formula, case, method, remark, "E_top − E_top(clean surface) for the proposed reaction path, both vs. gas phase [eV]"
H₂(a) → 2 H(a) over Ir(111) predosed with Cl to 7.8 atoms/nm², surface cell area 1.03 nm², r²SCAN+rVV10//rev-vdW-DF2, the same calculation in rev-vdW-DF2 missed its lab check on clean surfaces' barriers; the search may have missed a lower arrangement of the layer; no saddle was found on the path; it binds differently on the clean surface; the clean surface's value is doubtful, -0.15